Simulation summary

DFT-LDA run on ZrV2N3 (space group P4/mmm) (remark: doubtful: it includes the strain energy of another functional's geometry) finished: formation energy = -1.48 eV/atom
r²SCAN0 run on In5P2As3 (space group Cm), at 1.5 GPa finished: volume = 26.3 Å³/atom